Compound	System	Theory	Remark	²⁷Al quadrupolar coupling constant [MHz]	Voronoi atomic spin population ρ [electrons]
alpha-Al2O3	silicon–hafnium complex (Si_Al–Hf_Al), charge -1, spin 1/2, about C3 symmetry, nucleus: Al with 6 O at 1.85 to 1.98 Å, 4.69 Å from the atom with the most spin, mean of 3 alike	PBEsol on HSE06 geometries	this charge is never the stable one	2.19	0.003